[HSE06] LaYAgZn [P4mm], zirconium atom occupying an yttrium lattice site, 1 in every 8 substituted: near-Fermi-level density of states (DOS, window half-width ≈ 0.4 eV) = 0.729 states/eV per atom
[HSE12s] Au3AgSn2 [Cmcm]: near-Fermi-level density of states (DOS, window half-width ≈ 0.4 eV) = 0.325 states/eV per atom
[r2SCAN+rVV10] ZrNb2CN2 [P-3m1], Hf substituting for Zr, 1 in 4: near-Fermi-level density of states (DOS, window half-width ≈ 0.4 eV) = 0.364 states/eV per atom
[HSE03] AuCu2NiSn2 [C2/m]: near-Fermi-level density of states (DOS, window half-width ≈ 0.4 eV) = 0.281 states/eV per atom
[TM] Hf3S3Se2Te [P3m1], As substituting for Te, 1 in 4: near-Fermi-level density of states (DOS, window half-width ≈ 0.4 eV) = 0.132 states/eV per atom
[HSE06] CaLaY2Ru [P4/mmm], neutral vacancy on the yttrium sublattice (site 1 of 2), simulation box of 30 atoms: near-Fermi-level density of states (DOS, window half-width ≈ 0.4 eV) = 0.775 states/eV per atom
[TM] IrZnGa4 [I4/mcm], neutral vacancy on the iridium sublattice, simulation box of 24 atoms: near-Fermi-level density of states (DOS, window half-width ≈ 0.4 eV) = 0.400 states/eV per atom
[PBEsol] Cu2Cr3SbSe8 [R-3m], neutral interstitial oxygen atom, simulation box of 28 atoms: near-Fermi-level density of states (DOS, window half-width ≈ 0.4 eV) = 0.346 states/eV per atom, spin polarisation in the vicinity of the Fermi level = 41.45 %, total magnetization of the cell = 16.25 μB, highest spin moment of any atom = 2.753 μB
[N12] L11 PtCu [R-3m], magnesium atom occupying a platinum lattice site, 1 in every 16 substituted: near-Fermi-level density of states (DOS, window half-width ≈ 0.4 eV) = 0.469 states/eV per atom
[r²SCAN] Ti4InC2P [P-6m2], Mg substituting for Ti (site 2 of 2), 1 in 16: near-Fermi-level density of states (DOS, window half-width ≈ 0.4 eV) = 0.468 states/eV per atom
[OFR2] SrLaSi3 [Cmcm], neutral Si vacancy (site 2 of 3), 30-atom cell: near-Fermi-level density of states (DOS, window half-width ≈ 0.4 eV) = 0.477 states/eV per atom
[r2SCAN+rVV10] YCo2Si2 [I4/mmm], Fe substituting for Co, 25% Fe: near-Fermi-level density of states (DOS, window half-width ≈ 0.4 eV) = 0.473 states/eV per atom